DFT results

| Formula | Symmetry | Theory | Remark | Energy of mixing from ZnGeO3 and ZnSiO3 in the R3c structure [meV/atom] |
|---|---|---|---|---|
| Zn4Si3GeO12 | R3 | HSE06 | - | 6.328 |
| rhombohedral Zn4SiGe3O12 | #146 | LC-ωPBE | doubtful: it includes the strain energy of another functional's geometry | 5.163 |